- Cu7Al3 (Cm): LDA average DOS within approximately ±0.2 eV of the Fermi level 0.222 states/eV per atom
- Sn2BiAuCu (P3m1): LDA average DOS within approximately ±0.2 eV of the Fermi level 0.435 states/eV per atom
- MgV2Se4 (C2/m): r²SCAN cell parameter a 13.90 Å, cell parameter along the b axis 3.469 Å, lattice constant c 6.096 Å, mass density 5.471 g/cm3, average nearest-neighbor distance 2.520 Å, lattice parameter β (conventional cell) 114.1 degrees
- HfOI2 (R3m), external pressure of 1.5 GPa: HSE06+D3 calculated energy band gap 1.86 eV
- NiAg (Pmma): PBEsol (remark: doubtful) mean Fermi velocity ⟨vF⟩ 1.863 10⁵ m/s
- Ba2MgAs2 (Ibam): PBEsol calculated direct band gap 0.525 eV
- Mg4Zn3O7 (R-3m): PBEsol cell volume per atom 9.5 Å3/atom
- CoCu3Al4 (P4/mmm): rMS-RPBEl average DOS within approximately ±0.2 eV of the Fermi level 0.225 states/eV per atom, spin polarisation near the Fermi level 10.77 %, max. atomic spin moment ms 0.738 μ_B
- CoRu3NbTi3 (P4mm): LDA (remark: doubtful) cell volume per atom 13.7 Å3/atom
- Zn4PbTe5 (R-3m), external pressure of 4 GPa: vdW-DF3-opt1 average DOS within approximately ±0.2 eV of the Fermi level 0.307 states/eV per atom
- CuPdPtNi (F-43m): HSE06 (remark: without LO-TO splitting) highest Γ-point phonon frequency 221 cm⁻¹
- Cd3HgSSe3 (P3m1): HLE17 directionally averaged hole effective mass (harmonic mean) 0.332 m0
- Co6WTa (I4mm): SevenNet-0 (machine-learned potential) lowest Γ-point phonon frequency excluding acoustic modes (imaginary reported as negative) 87.13 cm⁻¹
- Mg4Hg3CdS2Se6 (Cm): PET-MAD-S 1.6 (machine-learned potential) cell volume per atom 27.1 Å3/atom
- RhTiCaP2 (I-4m2), constrained to the CaMnRhP2 lattice: r²SCAN average DOS within approximately ±0.2 eV of the Fermi level 0.849 states/eV per atom
- Y2TeS (R3m): PET-MAD-S 1.6 (machine-learned potential) lowest Γ-point phonon frequency excluding acoustic modes (imaginary reported as negative) 121.5 cm⁻¹